4H-carborundum, hydrogen interstitial, most stable geometry for each charge state | HSE06 (remark: not checked against measurements) | E_f(strained) − E_f(unstrained) for q = -1 at EF = E_VBM, hydrostatic ΔV/V0 = -1.5% 57 meV | E_f(strained) − E_f(unstrained) for q = -1 at EF = E_VBM, hydrostatic ΔV/V0 = +1.5% -57 meV | formation energy at -2% (001) biaxial strain relative to the unstrained crystal, charge state -1, Fermi level at the valence band maximum 33 meV | formation energy at +2% (001) biaxial strain relative to the unstrained crystal, charge state -1, Fermi level at the valence band maximum -234 meV | change in defect formation energy at -1% strain under uniaxial stress along [100] for charge state -1, most favorable orientation, Fermi level at the VBM -45 meV | change in defect formation energy at +1% strain under uniaxial stress along [100] for charge state -1, most favorable orientation, Fermi level at the VBM -62 meV
β-trisilicon tetranitride, platinum interstitial, most stable geometry for each charge state | HSE06 (remark: the supercell may bias an open shell's anisotropy; not checked against measurements) | E_f(strained) − E_f(unstrained) for q = +1 at EF = E_VBM, hydrostatic ΔV/V0 = -1.5% 88 meV | E_f(strained) − E_f(unstrained) for q = +1 at EF = E_VBM, hydrostatic ΔV/V0 = +1.5% -83 meV | formation energy at -2% (001) biaxial strain relative to the unstrained crystal, charge state +1, Fermi level at the valence band maximum 247 meV | formation energy at +2% (001) biaxial strain relative to the unstrained crystal, charge state +1, Fermi level at the valence band maximum -188 meV | change in defect formation energy at -1% strain under uniaxial stress along [100] for charge state +1, most favorable orientation, Fermi level at the VBM -49 meV | change in defect formation energy at +1% strain under uniaxial stress along [100] for charge state +1, most favorable orientation, Fermi level at the VBM -102 meV
diamond cubic elemental silicon, osmium interstitial, most stable geometry for each charge state | HSE06 | ΔEf (q = 0) at a hydrostatic volume change ΔV/V0 = -1.5% 13 meV | ΔEf (q = 0) at a hydrostatic volume change ΔV/V0 = +1.5% -11 meV | formation energy shift for q = 0 under -2% in-plane biaxial strain on (001), energetically preferred orientation 8 meV | formation energy shift for q = 0 under +2% in-plane biaxial strain on (001), energetically preferred orientation -30 meV | change in defect formation energy at -1% strain under uniaxial stress along [110] for charge state 0, most favorable orientation 3 meV | change in defect formation energy at +1% strain under uniaxial stress along [110] for charge state 0, most favorable orientation -7 meV
C (Fd-3m), interstitial N, in its lowest form at each charge | HSE06 | E_f(strained) − E_f(unstrained) for q = -1 at EF = E_VBM, hydrostatic ΔV/V0 = -1.5% 440 meV | E_f(strained) − E_f(unstrained) for q = -1 at EF = E_VBM, hydrostatic ΔV/V0 = +1.5% -429 meV | change in defect formation energy at -2% biaxial strain in the (001) plane, most favorable orientation, charge state -1, Fermi level at the VBM -7 meV | change in defect formation energy at +2% biaxial strain in the (001) plane, most favorable orientation, charge state -1, Fermi level at the VBM -1674 meV | change in defect formation energy at -1% strain under uniaxial stress along [110] for charge state -1, most favorable orientation, Fermi level at the VBM -44 meV | change in defect formation energy at +1% strain under uniaxial stress along [110] for charge state -1, most favorable orientation, Fermi level at the VBM -424 meV
monoclinic hafnium(IV) oxide, iridium interstitial, most stable geometry for each charge state | HSE06 (remark: the supercell may bias an open shell's anisotropy; not checked against measurements) | E_f(strained) − E_f(unstrained) for q = +2 at EF = E_VBM, hydrostatic ΔV/V0 = -1.5% 188 meV | E_f(strained) − E_f(unstrained) for q = +2 at EF = E_VBM, hydrostatic ΔV/V0 = +1.5% -212 meV | formation energy at -2% (001) biaxial strain relative to the unstrained crystal, charge state +2, Fermi level at the valence band maximum 304 meV | formation energy at +2% (001) biaxial strain relative to the unstrained crystal, charge state +2, Fermi level at the valence band maximum -352 meV | formation energy relative to the unstrained crystal at -1% strain under [100] uniaxial stress, charge +2, Fermi energy at the valence band edge 40 meV | formation energy relative to the unstrained crystal at +1% strain under [100] uniaxial stress, charge +2, Fermi energy at the valence band edge -46 meV
quartz (silicon(IV) oxide) (P3_221), copper interstitial paired with a nitrogen-for-oxygen substitution, most stable geometry for each charge state | HSE06 (remark: not checked against measurements) | ΔEf (q = 0) at a hydrostatic volume change ΔV/V0 = -1.5% 55 meV | ΔEf (q = 0) at a hydrostatic volume change ΔV/V0 = +1.5% -53 meV | formation enthalpy change of the defect in charge state 0 with -2% equibiaxial strain in the (001) plane 166 meV | formation enthalpy change of the defect in charge state 0 with +2% equibiaxial strain in the (001) plane -149 meV | change in defect formation energy at -1% strain under uniaxial stress along [100] for charge state 0, most favorable orientation 35 meV | change in defect formation energy at +1% strain under uniaxial stress along [100] for charge state 0, most favorable orientation -40 meV
monoclinic hafnium zirconate (Pc), hydrogen interstitial paired with the oxygen vacancy, ordered alloy, lowest-energy configuration for each charge state | HSE06 (remark: not checked against measurements) | E_f(strained) − E_f(unstrained) for q = -1 at EF = E_VBM, hydrostatic ΔV/V0 = -1.5% 15 meV | E_f(strained) − E_f(unstrained) for q = -1 at EF = E_VBM, hydrostatic ΔV/V0 = +1.5% -13 meV | formation energy at -2% (001) biaxial strain relative to the unstrained crystal, charge state -1, Fermi level at the valence band maximum 52 meV | formation energy at +2% (001) biaxial strain relative to the unstrained crystal, charge state -1, Fermi level at the valence band maximum -104 meV | formation energy relative to the unstrained crystal at -1% strain under [100] uniaxial stress, charge -1, Fermi energy at the valence band edge -14 meV | formation energy relative to the unstrained crystal at +1% strain under [100] uniaxial stress, charge -1, Fermi energy at the valence band edge 3 meV
fcc nickel, substitutional gold impurity | RPBE (remark: this method missed its lab check) | change in defect formation energy at -1.5% volumetric strain under hydrostatic deformation 135 meV | change in defect formation energy at +1.5% volumetric strain under hydrostatic deformation -128 meV | formation energy shift under -2% in-plane biaxial strain on (111) 268 meV | formation energy shift under +2% in-plane biaxial strain on (111) -235 meV | formation energy change ΔE_form (uniaxial stress ∥ [100], -1% strain) 26 meV | formation energy change ΔE_form (uniaxial stress ∥ [100], +1% strain) -25 meV
alpha-Al2O3 (R-3c), P on Al's site, in its lowest form at each charge | HSE06 (remark: the supercell may bias an open shell's anisotropy; not checked against measurements) | E_f(strained) − E_f(unstrained) for q = -1 at EF = E_VBM, hydrostatic ΔV/V0 = -1.5% 250 meV | E_f(strained) − E_f(unstrained) for q = -1 at EF = E_VBM, hydrostatic ΔV/V0 = +1.5% -248 meV | formation energy at -2% (001) biaxial strain relative to the unstrained crystal, charge state -1, Fermi level at the valence band maximum 542 meV | formation energy at +2% (001) biaxial strain relative to the unstrained crystal, charge state -1, Fermi level at the valence band maximum -767 meV
anatase (titanium(IV) oxide), nitrogen-for-oxygen substitution paired with a nitrogen-for-oxygen substitution, most stable geometry for each charge state | HSE06 (remark: the pair may not be bound; not checked against measurements) | E_f(strained) − E_f(unstrained) for q = -2 at EF = E_VBM, hydrostatic ΔV/V0 = -1.5% 74 meV | formation energy at -2% (001) biaxial strain relative to the unstrained crystal, charge state -2, Fermi level at the valence band maximum 375 meV | change in defect formation energy at -1% strain under uniaxial stress along [100] for charge state -2, most favorable orientation, Fermi level at the VBM 81 meV
wurtzite gallium mononitride, tin-for-gallium substitution, most stable geometry for each charge state | HSE06 (remark: not checked against measurements) | E_f(strained) − E_f(unstrained) for q = +1 at EF = E_VBM, hydrostatic ΔV/V0 = -1.5% 125 meV | E_f(strained) − E_f(unstrained) for q = +1 at EF = E_VBM, hydrostatic ΔV/V0 = +1.5% -120 meV | formation energy at -2% (001) biaxial strain relative to the unstrained crystal, charge state +1, Fermi level at the valence band maximum 335 meV | formation energy at +2% (001) biaxial strain relative to the unstrained crystal, charge state +1, Fermi level at the valence band maximum -171 meV | formation energy relative to the unstrained crystal at -1% strain under [100] uniaxial stress, charge +1, Fermi energy at the valence band edge 92 meV | formation energy relative to the unstrained crystal at +1% strain under [100] uniaxial stress, charge +1, Fermi energy at the valence band edge -18 meV
cubic boron nitride, carbon-for-nitrogen substitution, most stable geometry for each charge state | HSE06 (remark: not checked against measurements) | E_f(strained) − E_f(unstrained) for q = -1 at EF = E_VBM, hydrostatic ΔV/V0 = -1.5% 82 meV | E_f(strained) − E_f(unstrained) for q = -1 at EF = E_VBM, hydrostatic ΔV/V0 = +1.5% -81 meV | change in defect formation energy at -2% biaxial strain in the (001) plane, most favorable orientation, charge state -1, Fermi level at the VBM 63 meV | change in defect formation energy at +2% biaxial strain in the (001) plane, most favorable orientation, charge state -1, Fermi level at the VBM -352 meV | change in defect formation energy at -1% strain under uniaxial stress along [110] for charge state -1, most favorable orientation, Fermi level at the VBM -10 meV | change in defect formation energy at +1% strain under uniaxial stress along [110] for charge state -1, most favorable orientation, Fermi level at the VBM -90 meV